Computed values

With vdW-DF, we obtain for hexagonal Be (P6$_3$/mmc) (remark: doubtful; without LO-TO splitting) a top zone-centre optical mode of 766 cm⁻¹.
Calculations on beta-CuBr (P6$_3$mc) with PET-MAD-S 1.6+D3(BJ) (machine-learned potential) yield a total energy with respect to the P63/mmc structure of -45.72 meV/atom.
Calculations on In3GaP4 (P-43m) (on the lattice of In3GaAs4) with SevenNet-0 (machine-learned potential) yield a lowest Γ-point phonon frequency excluding acoustic modes (imaginary reported as negative) of 81.39 cm⁻¹.
With PET-MAD-S 1.6 (machine-learned potential), we obtain for rhombohedral ordered Hf$_{0.6}$Zr$_{0.4}$N (R$\bar{3}$m) a volume of 12 Å^3/atom.
Calculations on orthorhombic Ni$_3$Au$_2$Cd$_3$ (Pmmm) (+1.6% equibiaxial strain in (001)) with PET-OMAD-S (machine-learned potential) yield a volume of 15 Å^3/atom.
Calculations on a 2D sheet of SnSe$_2$ with DFT-r2SCAN yield a m$_h$* (harmonic average over directions) of 0.370 m_0.
With PBE+U, we obtain for monoclinic BaMnInF$_7$ (C2/c) a volume of 15 Å^3/atom.
With PET-OMat-S (machine-learned potential), we obtain for monoclinic CdPb$_2$Te$_3$ (C2) a Hill-averaged shear modulus G$_H$ of 12.40 GPa, a Young's modulus (Voigt–Reuss–Hill average) of 32.30 GPa, a Poisson's ratio ν$_H$ in the Hill approximation of 0.302, a polycrystalline longitudinal sound velocity of 2.482 km s⁻¹, a transverse wave speed c$_T$ in a polycrystalline solid of 1.322 km s⁻¹ and an elastic-constant Debye temperature T$_D$ of 133.8 K.
With DFT-PBEsol, we obtain for tetrataenite (NiFe) ([001] axis strained uniaxially by +1.6%) a mean lateral strain ε$_{lat}$ of -0.560 %.
With DFT (LDA), we obtain for hexagonal Mg$_2$Ni (-2.4% equibiaxial strain in (10$\bar{1}$0)) a density of states within about 0.4 eV of the Fermi energy of 0.460 states/eV per atom.
Calculations on orthorhombic ordered Zr$_{0.5}$Hf$_{0.5}$O$_2$ (Pmc2$_1$) (in the unit cell of ZrTiO$_4$) with DFT-PBEsol yield an average distance from each atom to its closest neighbor of 1.965 angstrom and an average Hf-site bond length (5 nearest neighbors) of 2.012 angstrom.
Calculations on orthorhombic ordered Ge$_{0.5}$Si$_{0.5}$O$_2$ (Cmmm) with DFT-PBEsol yield a static dielectric constant of 12.
Calculations on monoclinic HfZr$_4$C$_2$N$_3$ (Cm) with DFT-PBE yield a minimum distance from C to its nearest neighbors of 2.281 angstrom and a longest C bond length in the first coordination shell of 2.324 angstrom.
With DFT-r2SCAN, we obtain for Zr2TiMoN4 (I-4m2) (+2% biaxial strain in the (001) plane, other dimensions held) an average distance from each atom to its closest neighbor of 2.183 angstrom, a minimum distance from Mo to its nearest neighbors of 2.216 angstrom and a longest Mo bond length in the first coordination shell of 2.276 angstrom.
With mBJ, we obtain for LaScO3 (P3m1) (at 8 GPa) (remark: doubtful) a m$_h$* (harmonic average over directions) of 2.551 m_0.
Calculations on orthorhombic AlB$_2$N$_3$ (Cmcm) with r²SCAN+rVV10 (remark: doubtful) yield a m$_e$* of 0.58 m_0.